## gaseous S(NHMe)(NEtMe), name: (ethylmethylamido)(methylamido)sulfur
ωB97X-D3(BJ) results
net Hirshfeld charge on the S atom: 0.06 e
Hirshfeld charge on the methylamido ligand: -0.02 e
Hirshfeld charge of the ethylmethylamido group: -0.03 e